## YMgNO (space group Pmc21, orthorhombic)
PBEsol results
m_e*: 0.30 m_e

## YAgCuIn (space group F-43m), on the lattice of ScAgCuIn
HSE06 results
density of states within about 0.2 eV of the Fermi energy: 0.240 states/eV per atom
⟨v_F⟩: 8.956 10⁵ m/s

## MnIrCoGe (space group F-43m), at 12 GPa
SCAN results
density of states within about 0.2 eV of the Fermi energy: 0.234 states/eV per atom
⟨v_F⟩: 6.166 10⁵ m/s
spin polarisation near the Fermi level: 97.03 %
maximum local spin moment: 3.414 Bohr magnetons

## BiSCl (space group P21/m, monoclinic)
vdW-DF-C09 results
remark: without LO-TO splitting
top zone-centre optical mode: 266 1/cm

## L12 CoNi3, biaxial ε_∥ = +1.6%, (001) plane
PBEsol results
average volume per atom: 11 Å3/atom

## GaInLi2Te4 (space group I-4, tetragonal)
MACE-MPA-0 (machine-learned potential) results
E_form: -0.7 eV atom⁻¹

## Ga7As6Sb (space group I-4m2, tetragonal)
PBEsol results
wavenumber of the lowest-lying optical phonon at the Brillouin zone centre (negative if imaginary): 41.77 1/cm
mean phonon thermal conductivity κ_ph at a temperature of 300 K: 20.10 W/mK
lattice thermal conductivity κ_⊥ (normal to c) at 300 K: 23.23 W/mK
lattice thermal conductivity (κ_xx + κ_yy + κ_zz)/3 at 300 K with one isotope per element: 20.44 W/mK

## Sc4Zr3TiIn4 (space group C2/m)
PBEsol results
compression modulus: 88 GPa

## HfCo3B (space group Pm-3m)
LDA results
wavenumber of the lowest-lying optical phonon at the Brillouin zone centre (negative if imaginary): 128.6 1/cm

## InZnHf4N2 (space group P-6m2, hexagonal)
r²SCAN+rVV10+SOC results
average volume per atom: 16 Å3/atom

## AlGa3As2Sb2 (space group Pmm2, orthorhombic)
optPBE-vdW results
average volume per atom: 27 Å3/atom

## TiNiCoAl (space group F-43m)
SCAN results
remark: doubtful: a missing or small moment may come from starting with too little spin, or none
E_form: -0.6 eV atom⁻¹